Ba2NiGe2P5 [C2/m] by DFT-r2SCAN => V/N 23 Å³/atom